DFT results

reaction Ti(CH3)2Cp2* → Ti(cyclo[CCHCHCHCH])(CH3)2(Cp)* + H* on Si-terminated C54-TiSi2(111) precovered with 8.8 Cl per nm², slab cell with a surface area of 1.82 nm² by r2SCAN+rVV10//rev-vdW-DF2 (remark: the same calculation in rev-vdW-DF2 missed its lab check on clean surfaces' barriers; the surface itself rearranges; the layer rearranges into a lower form than its reference; the barrier may be far too high, as the path may not begin at the reactant's lowest pose; counts from the reactant's rearranged layer; the top may be too high, as its layer is in a higher form than the reactant's; may include a further rebuilding of the surface) -> activation barrier from the adsorbed reactant 3.07 eV
SiFN(CH3)2* dissociation to N(CH3)2* and SiF* on the mixed Ni/Si termination of NiSi(010) (b < a < c setting) by r2SCAN+rVV10//rev-vdW-DF2 (remark: the same calculation in rev-vdW-DF2 missed its lab check) -> activation barrier from the adsorbed reactant 0.35 eV
reaction SiH4* → SiH3* + H* on Si-terminated CoSi2(111) precovered with 3.4 (EtCp) per nm², slab cell with a surface area of 1.49 nm² by r2SCAN+rVV10//rev-vdW-DF2 (remark: the same calculation in rev-vdW-DF2 missed its lab check on clean surfaces' barriers; the layer has a lower arrangement that the search missed; the barrier may be too high, as the path starts above the reactants' lowest state; DFT didn't follow the whole path) -> activation barrier from the adsorbed reactant 0.97 eV, energy of the transition state relative to the gas-phase reactant 0.72 eV
reaction Rh(Me-amd)(CO)2* → Rh(CH3NC(CH3)NCH2)(CO)2* + H* on Rh(111), Me-amd: N,N'-dimethylacetamidinate by optB88-vdW//rev-vdW-DF2 (remark: the same calculation in rev-vdW-DF2 missed its lab check; a ligand is bound by another atom than usual) -> activation barrier from the adsorbed reactant 0.71 eV